Within binary-encounter-Bethe (BEB) theory on Hartree-Fock orbitals with an ωB97M-V threshold, gaseous GeH3 (name: germyl radical) (remark: not checked against measurements) is found to have an electron kinetic energy at the ionisation cross-section peak (E_peak) of 55 eV.
layered hexagonal (held flat) GaN with Sc on 50% of the cation sites (clamped to the wurtzite phase's (0001) plane at -1% biaxial strain, one quasi-random Ga24Sc24N48 cell) was studied in LDA (remark: not checked against measurements), where its a-axis length equals 3.325 angstrom and its c-axis lattice constant equals 4.670 angstrom.
Within RPBE ΔSCF on r²SCAN+rVV10 geometries, a surface Co atom (bonded to 9 Co, and to Si of the adsorbate; level with the adsorbate-free surface's top heavy atom; one of 3 alike) beside reacted SiH2I2 (split into SiH (on Co), H (on Co) and 2 × I (on Co)) on bare Co(0001) (coverage 1.19 per nm²) (remark: its lab check passed, but had no case like this; its calibration, in a metal, may not carry over; other products may be lower; about the mean of a spin-split line) is found to have a Co 2p3/2 core-level binding energy relative to EF (calibrated against one experimental peak) of 778.17 eV.
Within RPBE, SiH2 on unpassivated, bare Ir(111) (coverage 0.98 per nm², reacted: split into SiH (on Ir) and H (on Ir), 1 Si-H bond opened) (remark: the same calculation in r2SCAN+rVV10 missed its lab check) is found to have a reaction energy for chemisorption from the gas, with reaction at the surface (negative = exothermic) of -4.46 eV.
Within transition-state theory on r²SCAN+rVV10, MoO2Cl2 adsorbed on a full inhibitor layer of trimethoxy(phenyl)silane (bound by SiPh(OMe)3 → SiC8H11O2* + CH3O*; 1.1 per nm²) on clean (100) surface of TiN (cell footprint 1.78 nm², gas pressure set to 10 Pa) (remark: not checked against measurements; its electronic state is in doubt; with estimated vibrations) is found to have a log10 of the equilibrium fractional coverage by the intact molecule at 400 °C, ignoring reactions of 0.0.
Within transition-state theory on RPBE//r²SCAN+rVV10, the reaction O-H* + AlCl3 → O-AlCl2* + HCl (first ligand exchange) on OH-terminated α-cristobalite SiO2(101), 4.9 single SiOH/nm² (periodic surface cell, 1.63 nm²) (remark: r2SCAN+rVV10 missed its lab check on barriers; a lower path may exist) is found to have a log10 k_ads→TS (k in s⁻¹) at 100 °C of 2.1, a log10 k_ads→TS (k in s⁻¹) at 200 °C of 4.2, a log10 k_ads→TS (k in s⁻¹) at 300 °C of 5.6 and a log10 k_ads→TS (k in s⁻¹) at 400 °C of 6.5.
An oxygen self-interstitial (O_i) in cubic yttrium sesquioxide in Ia-3 (in the q = 0 charge state) was studied in r²SCAN, where its net atomic charge from Bader analysis for one O atom 0.0 Å from the center of the defect equals -0.73 e, its net atomic charge from Bader analysis for one O atom 1.5 Å from the center of the defect equals -0.82 e, its average Bader charge of 2 Y atoms 2.2 Å from the defect center equals 2.20 e, its net atomic charge from Bader analysis for one Y atom 2.4 Å from the center of the defect equals 2.21 e, its average Bader charge of 2 O atoms 2.7 Å from the defect center equals -1.44 e and its net atomic charge from Bader analysis for one O atom 2.8 Å from the center of the defect equals -1.47 e.
Within DD-r²SCAN, a hafnium vacancy neighboring a hydrogen interstitial (V_Hf–H_i) in monoclinic hafnium(IV) oxide in P2_1/c (energetically preferred configuration in each charge state) (remark: not checked against measurements) is found to have a relaxation volume in charge state -3 with the Fermi level at the valence band maximum of 8.7 Å^3, a ΔV_rel (q = -3, EF = EC) of 5.0 Å^3, a strain derivative of the defect formation energy, dE_f/dε, for biaxial tension in the (001) plane, q = -3, EF at the VBM of -153 meV/% and a linear coefficient of E_f(ε) for uniaxial stress in the [100] direction, ε > 0 in tension, charge state -3, εF at the VBM of -170 meV/%.